We ran r2SCAN meta-GGA on trigonal Cs2PtC6N6 [P-31m] (remark: doubtful) and found that its hole mass (harmonic mean over directions) is 5.567 m_e.
When cubic Ca3HgO [Pm-3m] is calculated with r2SCAN meta-GGA, the density is 5.001 g/cm³, the mean distance to the nearest neighbour is 2.609 Å, the lattice constant a is 4.818 Å and the mean distance from the Hg site to its 12 nearest neighbours is 3.407 Å.
We ran PBEsol+D3 on tetragonal K2BaSiSe4 [I-42m] and found that its volume is 31.1 Å³/atom.
When Mn4Fe3Ni [P-4m2] is calculated with MEAM (force field), the elastic constant C44 is 67.95 GPa, the Poisson's ratio (Hill average) is 0.357, the longitudinal speed of sound in a polycrystal is 5.298 km/s, the transverse speed of sound in a polycrystal is 2.496 km/s and the elastic Debye temperature is 365.0 K.
We ran vdW-DF3-opt2 on rhombohedral Ga2NP [R3m] (pressurized to 8 GPa) and found that its volume is 14.8 Å³/atom.
We ran AM05 on cubic ScMnNi4 [F-43m] and found that its magnetic moment is 0.88 μB/atom.
When CaAl2ZrO6 [P4/mmm] is calculated with AM05, the electron effective mass is 0.59 m_e.
We ran r2SCAN meta-GGA on cubic Cd6SnSiNF [F-43m] (at the lattice parameters of Ca6SnSiNF) and found that its mean distance to the nearest neighbour is 2.578 Å and its mean distance from the Cd site to its 2 nearest neighbours is 2.414 Å.
When rhombohedral dimanganese trisulfide (Mn2S3) [R-3c] (-1% equibiaxial strain in (0001)) is calculated with PBEsol+DMFT, the largest lasting moment of a d shell in the paramagnet is 2.084 μB and the largest instantaneous moment of a d shell is 2.659 μB.
We ran HSE06 hybrid DFT on tetragonal Hg2SiS4 [I-42m] and found that its bulk modulus is 37 GPa.
We ran HSE06 hybrid DFT on tetragonal SnTe3 [P4/mmm] (remark: doubtful: it includes the strain energy of another functional's geometry) and found that its formation energy is -0.05 eV/atom.
When rhombohedral TaHf2C2 [R-3m] is calculated with r2SCAN meta-GGA, the density is 13.27 g/cm³, the mean distance to the nearest neighbour is 2.244 Å, the lattice constant a is 3.231 Å, the lattice constant c is 23.33 Å and the mean distance from the Hf site to its 3 nearest neighbours is 2.238 Å.